Calculations on monoclinic ZnAl(HAsO4)(AsO4)·2H2O in P21 (NM calculation) with r2SCAN+rVV10 yield a formation energy per atom of -1.56 eV atom⁻¹. Calculations on stannite Cu2CdGeTe4 with DFT-r2SCAN yield a formation energy per atom of -0.23 eV atom⁻¹. Calculations on orthorhombic Sc3Sb2Se in Immm with DFT-r2SCAN yield a formation energy per atom of -1.35 eV atom⁻¹. Calculations on tetragonal ordered Hg0.75Zn0.25Te in I-42m with r2SCAN+rVV10 yield a formation energy per atom of -0.25 eV atom⁻¹. Calculations on orthorhombic SiS2 in Ibam with HSE06+D3 yield a formation energy per atom of -0.74 eV atom⁻¹. Experiment gives it a formation enthalpy of -250.6 kJ/mol (298 K). Calculations on hexagonal ZrOs2 in P63/mmc with DFT-r2SCAN yield a formation energy per atom of -0.43 eV atom⁻¹. Calculations on LiSmW2O8 in P-1 with DFT-r2SCAN yield a formation energy per atom of -2.74 eV atom⁻¹. With r2SCAN+rVV10, we obtain for triclinic Bi8RhAs7S24 in P1 a formation energy per atom of -0.28 eV atom⁻¹. Calculations on In24WAs7Te24 in Cm with r2SCAN+rVV10 yield a formation energy per atom of -0.31 eV atom⁻¹. Calculations on orthorhombic AlSiCN in Pmn21 with HSE06+D3 yield a formation energy per atom of -0.92 eV atom⁻¹. Calculations on tetragonal LaCuOTe in P4/nmm with DFT-r2SCAN yield a formation energy per atom of -2.09 eV atom⁻¹. With DFT-r2SCAN, we obtain for orthorhombic Sr3P4 in Fdd2 a formation energy per atom of -1.15 eV atom⁻¹. Calculations on tetragonal Nb3W2Mo4 in I4/mmm with DFT-r2SCAN yield a formation energy per atom of -0.10 eV atom⁻¹. With HSEsol, we obtain for Rb8Na16Sb7AsSe32 in I-42m a formation energy per atom of -0.87 eV atom⁻¹. Calculations on YMnB in P4/nmm with DFT-r2SCAN yield a formation energy per atom of -0.32 eV atom⁻¹. With r2SCAN+rVV10, we obtain for rhombohedral Ge4As2Te7 in R-3m a formation energy per atom of -0.01 eV atom⁻¹. Calculations on rhombohedral Sr6YAl(BO3)6 in R-3 with DFT-r2SCAN yield a formation energy per atom of -3.15 eV atom⁻¹. With DFT-r2SCAN, we obtain for BaSr15Sc32O64 in Fmm2 a formation energy per atom of -3.61 eV atom⁻¹. With DFT-r2SCAN, we obtain for orthorhombic Ba5Ge2N6 in P212121 a formation energy per atom of -0.72 eV atom⁻¹. Calculations on monoclinic In2Si2O7 in C2/m with DFT-HSE06 yield a formation energy per atom of -2.35 eV atom⁻¹. Calculations on orthorhombic Rb2TiTe2Se in Cmc21 with r2SCAN+rVV10 yield a formation energy per atom of -1.18 eV atom⁻¹. Calculations on KTbS2 in R-3m with rev-vdW-DF2 yield a formation energy per atom of -2.00 eV atom⁻¹. Calculations on monoclinic La2ZnSnO6 in P21/c with DFT-r2SCAN yield a formation energy per atom of -2.78 eV atom⁻¹. Calculations on Li2NiMnTi2O8 in C2/m with r2SCAN+U yield a formation energy per atom of -2.51 eV atom⁻¹.